Simulation summary

crystal  symmetry  system  theory  remark  result
benzotriazole adsorbed on bare CoSi2(111), ending in a Si-Co-Si trilayer  -  coverage 0.91 per nm², intact  rev-vdW-DF2  -  closest bonding distance of adsorbate N to surface Co 1.88 Å
Ti substituting for Al at the coincidence interface of NiAl(110) with O-terminated α-quartz SiO2(0001)  -  substituting on the most compressed Al site, one solute atom per 1.74 nm², matched at 15:8 surface cells, rotated by 30°, SiO2 strained by 2.9% and 0.8%  r²SCAN  not checked against measurements; an idealized interface, with no sites tried inside the SiO2; the partner has distorted  segregation energy relative to a substitutional site in bulk NiAl (negative = favorable segregation) -0.72 eV
gas-phase reaction BiH2(OiPr) → BiH + iPrOH  -  -  transition-state theory on ωB97M-V//PBE0-D3(BJ)  not checked against measurements; the products need a change of spin  log10(k∞/s⁻¹) at 200 °C -3.7; log10(k∞/s⁻¹) at 300 °C -0.7; log10(k∞/s⁻¹) at 400 °C 1.4
one Cs atom on free-standing pristine monolayer 1T-PtSe2  -  where it lands, in a periodic sheet of 48 atoms  HSE06+rVV10 on r2SCAN+rVV10 geometries  the spin state depends on the k-mesh  top filled electronic level, measured from the vacuum level on the side where the atom sits -3.30 eV; E_LUMO vs. vacuum level on the side with the atom -2.76 eV
C54 TiSi2  Fddd  with a the shortest axis and c the longest  LAK  not checked against measurements  ρλ along the a axis at constant λ 10.7 ×10⁻¹⁶ Ω m²; (ρ₀λ)_b, constant mean free path 12.0 ×10⁻¹⁶ Ω m²; ρ₀λ product along c (constant mean free path approximation) 13.7 ×10⁻¹⁶ Ω m²; orientation-averaged ρ₀λ figure of merit in the constant-mean-free-path approximation 12.0 ×10⁻¹⁶ Ω m²
non-crystalline In–Ga–Zn oxide with [In]:[Ga]:[Zn] = 5:1:3  -  Zn atom (neighbours O at 1.96, 2.09, 2.22 and 2.29 Å; H at 1.68 Å; nearest metal Zn at 2.70 Å; 1.68 Å from the defect) at interstitial H (charge -1; as H on metal; nearest metals Zn at 1.7 Å, Zn at 1.8 Å, Zn at 1.9 Å, In at 3.3 Å and In at 3.3 Å)  LAK on r2SCAN geometries  such values missed their lab check; a learned potential made the glass; usually not the lowest form at this charge  ⁶⁷Zn quadrupolar coupling constant C_Q 33.2 MHz; asymmetry η_Q of the quadrupole coupling tensor 0.64
an adlayer of CH3O on Mo/N-terminated β-Mo2N(001)  -  1.08 nm² cell  rev-vdW-DF2  not checked against measurements; the surface itself rearranges; a forced packing, past saturation  adlayer formation energy per adsorbate at 12.0 nm⁻², from CH4(g), H2O(g) and H2(g) 0.75 eV; adlayer formation energy per adsorbate at 13.0 nm⁻², from CH4(g), H2O(g) and H2(g) 1.09 eV
Au(H2O)2+ + C2H3O2- = Au(C2H3O2)(H2O) + H2O (aqueous)  -  ligand, in any protonation state: acetate  DLPNO-CCSD(T)/CBS//B3LYP-D4 plus ωB97M-V/SMD solvation with no outer waters  the same calculation in ωB97M-V/SMD missed its lab check; the method's mean absolute error on like measurements is 9.5 log units  log10 of the stability constant at 25 °C 11.3
non-crystalline Si3N4 with areal densities of 4.3 F and 4.3 NH per square nanometre  -  reaction N-H* + Ru(tmm)(CO)3 → N-Ru(CO)3(tmm·H)* (Ru(tmm)(CO)3 = tricarbonyl(trimethylenemethane)ruthenium), 1.16 nm² surface unit cell  r2SCAN+rVV10  not checked against measurements; its edge-sharing tetrahedra may be unusually reactive; one patch of a glass that a learned potential made; the slab has a lower form  energy of the adsorbed products relative to the separated reactants -0.38 eV
the reaction CH3C(CH2)OH* → CH3C(CH)OH* + H* on Ir(111)  -  -  harmonic transition-state theory on optB88-vdW//rev-vdW-DF2  the same calculation in rev-vdW-DF2 missed its lab check on barriers  lg(k_fwd/s⁻¹) at 200 °C 7.8; lg(k_fwd/s⁻¹) at 300 °C 8.8; lg(k_fwd/s⁻¹) at 400 °C 9.5; log10 k_b (s⁻¹ per site, unit coverages) at 300 °C 7.7; common logarithm of the reaction probability per molecule striking the surface from the gas at 300 °C 0.0
bare Ru(0001)  -  dicarbonyl(cyclopentadienyl)cobalt adsorbed on a full inhibitor layer of bis(dimethylamino)dimethylsilane (bound by SiMe2(NMe2)2 → SiC6H17N2* + ½ H2; 1.9 per nm²), 1.57 nm² cell  transition-state theory on optB88-vdW//r2SCAN+rVV10  not checked against measurements; it binds more strongly between the inhibitors; with estimated vibrations  log10 of the molecular desorption rate constant in s⁻¹ at 150 °C 10.7; log10 of the molecular desorption rate constant in s⁻¹ at 250 °C 11.9; log10 of the molecular desorption rate constant in s⁻¹ at 350 °C 12.8
VAl3  I4/mmm  (101) surface, outer planes as cut: Al/Al/Al/V at depths of 0.0/0.9/1.7/2.6 Å, axes: 3.8 × 3.8 × 8.3 Å  optB88-vdW//rev-vdW-DF2  not checked against measurements  vacuum work function 4.74 eV
cubic TiSrO3  Pm-3m  chlorine interstitial (Cl_i)  HSE06  a lower state may be missing; the guest may have taken a host atom's site; the host's gap is unsure; this method missed its lab check  E(+/-) - E_VBM 1.99 eV; E_CBM - E(+/-) 1.34 eV
iPrOH adsorbed on a free sheet of graphene  -  molecularly adsorbed at 0.77 per nm²  r2SCAN+rVV10  -  adsorption energy (negative if bound) -0.32 eV
gas-phase dissociative electron attachment e⁻ + ZnMe → Zn + CH3⁻  -  -  ωB97M-V//ωB97X-D3(BJ)  not checked against measurements  thermochemical threshold at 0 K 0.59 eV
rutile TiO2  -  (110) film at -2% biaxial strain, space group Imma, the ideal rutile cell's axes a ≤ b, single domain at 0 K and fixed strain  r2SCAN+rVV10 with PBEsol's Born charges and ε∞  this method missed its lab check; undoped rutile TiO2 comes out much too soft  static relative permittivity ε_r (lowest principal value) 59.9; second-largest eigenvalue of the total (electronic + ionic) dielectric tensor 122; maximum static dielectric eigenvalue ε_max 137